- Ti2PbSrO6 in Pmm2: SevenNet-l3i5 (machine-learned potential) bulk modulus K 53 GPa
- RuTi in Pm-3m, 3 GPa: DFT-PBE N(E) within ~0.2 eV of EF 0.260 states/eV per atom, mean carrier speed at the Fermi energy 7.127 10⁵ m/s
- WNb in P21/m: DFT-PBE calculated band gap 0.00 eV
- OICl in R-3: PBE0@PBE calculated minimum direct band gap 3.193 eV